1. ZrNi2Rh (No. 123): DFT (r2SCAN) maximum magnetic moment on an individual atom 0.35 μ_B, net magnetization 0.13 T, absolute value of the spin polarization at EF 68 %, energy gain of the FM state over the most stable alternative spin configuration 13 meV per magnetic atom
2. BaNdEuNbO6 (No. 2): DFT (r2SCAN) (remark: 4f moments left out; the magnetic order is undecided) maximum magnetic moment on an individual atom 6.69 μ_B, net magnetization 0.00 T, energy gain of the FM state over the most stable alternative spin configuration -1 meV per magnetic atom
3. Yb3Al5O12 garnet: DFT (r2SCAN) (remark: the magnetic order is undecided) maximum magnetic moment on an individual atom 0.92 μ_B, net magnetization 0.00 T, energy gain of the FM state over the most stable alternative spin configuration 0.0 meV per magnetic atom
4. Sc11Ga20OsO48 (P1): DFT (r2SCAN) (remark: the magnetic order is undecided) maximum magnetic moment on an individual atom 0.57 μ_B, net magnetization 0.01 T, energy gain of the FM state over the most stable alternative spin configuration 0.0 meV per magnetic atom